Calculated properties

According to HSE06, CdAlBiTe (112̄0) (R3m) (top layer CdAlBiTe, then CdAlBiTe, from the bulk band edges) has an IP of 4.97 eV.
At the r2SCAN level, the (110) surface of SnGeO4 (Cmmm) (ending in O over Sn, from the bulk band edges) shows an IP of 8.49 eV.
According to r2SCAN, a (111̄)-oriented surface of gunningite (ZnSO₄·H₂O) (top layer O, then SOH, from the bulk band edges) has an IP of 8.87 eV.
At the HSE06 level, SrIr₂P₂ (0001) (P3₂21) (top layer Ir, then P, from the bulk band edges) shows an IP of 4.35 eV.